Computed values

Within r2SCAN meta-GGA, MoSi in P4/nmm is found to have a density of 7.40 g/cm³, an energy above competing phases of 57 meV/atom, a cohesive energy of 5.52 eV/atom and a states at Fermi level of 0.30 per eV per atom.